compound & symmetry & system & theory & result \\
\hline
Ga4O9Sr3(100) surface & P-1, triclinic & top layer O, then Sr & r2SCAN & outer atoms move out from slab middle (O) -0.10 Å \\
Ca4O9Ru2(100) surface & P21/c, monoclinic & top layer a half-occupied layer of Ca, then O and CaO, from the bulk band edges & HSE06 & ionization energy 3.87 eV \\
cubic calcium difluoride & - & point defect V_F, optimal growth conditions for forming the defect & r2SCAN with HSE06 band edges & formation energy with Fermi level at valence band top (charge +1) -6.76 eV; formation energy with Fermi level at valence band top (charge 0) 0.67 eV; formation energy with Fermi level at valence band top (charge -1) 9.22 eV \\
Nb6SbTe(111) surface & Pm-3, cubic & top layer a half-occupied layer of Sb, then 3 Nb & r2SCAN & tensile surface stress averaged over directions 1.4 N/m \\